Calculated properties

Compound	Symmetry	Case	Functional	Remark	Result
Ru(0001)-(2×2) with 0.25 ML of O in hcp sites	-	F atom (bonded to C) of intact adsorbed CF, surface coverage 0.99 nm⁻²	r2SCAN ΔSCF on r2SCAN+rVV10 geometries	its lab check passed, but had no case like this; at best metastable, as a reacted form is lower	F 1s core-level binding energy (CLBE, Fermi-level reference, aligned to one measured peak) 685.69 eV
SiO₂/Si(001) (model 3)	-	O atom (bonded to 2 Si at 1.64 Å with an angle of 129°; 2.5 Å from the defect's centre; 1.8 Å into the Si from the interface) at a regular Si-Si bond with added NH (charge 0; 1.2 Å into the Si from the interface) in a stack	r2SCAN ΔSCF on HSE06 geometries	atoms' shifts narrowly missed their lab check; one small model of the interface	O 1s core-level shift (CLS) referenced to the same atom in the defect-free cell 0.13 eV
sigma-5 (310)[001] symmetric tilt grain boundary in fcc Ir with Nb impurity	-	0.94 nm² per solute atom	DFT (PBEsol)	the same calculation in r2SCAN missed its lab check	segregation energy at the most stable site, relative to a substitutional site in bulk Ir (negative = favorable segregation) -0.32 eV
amorphous 1:4:1 indium-gallium-zinc oxide	-	O atom (bonded to 2 Ga and 1 Zn; 2.96 Å from the defect) at an O vacancy (charge 0; the missing O was bonded to 2 Ga and 1 Zn; nearest metals Ga at 1.5 Å, Ga at 1.6 Å, Zn at 2.2 Å, Zn at 3.6 Å and Zn at 3.6 Å)	HSE06 on r2SCAN geometries	such values missed their lab check; a learned potential made the glass	¹⁷O C_Q 6.44 MHz
PH₃ on GaN(101̄0) with each top-layer Ga capped by one F and each top-layer N by one H	-	1.01 intact molecules per nm²	r2SCAN+rVV10	-	nearest nonbonded approach of adsorbate P to surface H 2.72 Å; maximum change in P–H bond length upon adsorption -0.007 Å
zircon-type ZrSiO₄	-	Ta at the Si position	HSE06 hybrid DFT	-	minimum Ta–O interatomic distance in charge state -3 1.88 Å; displacement of Ta from the lattice site in charge state -3 0.24 Å
monoclinic ZrO₂	#14	complex formed by F at the O position and Sc at the Zr position, charge +1, spin 1/2, on the O site with 3 Zr at a mean 2.09 Å, about C1 symmetry, nucleus: O with 3 Zr at 2.05 to 2.17 Å, 2.74 Å from the atom with the most spin	HSE06 hybrid DFT	-	spin-up minus spin-down p occupation in the atom's PAW sphere 0.036 electrons
cassiterite (SnO₂)	-	Hg at the Sn position, M_tot = 1 μ_B at q = +1, M_tot = 2 μ_B at q = 0	HISS	such barriers missed their lab check, and real ones can be far lower	classical barrier for electron capture at charge state +1 (configuration-coordinate diagram) 0.74 eV; electron capture barrier from Marcus theory (initial charge state +1) 1.05 eV; height of the crossing point above the initial-state minimum in the configuration coordinate diagram, hole capture at q = 0 0.00 eV; non-radiative hole-capture barrier by Marcus theory, starting from charge state 0 0.00 eV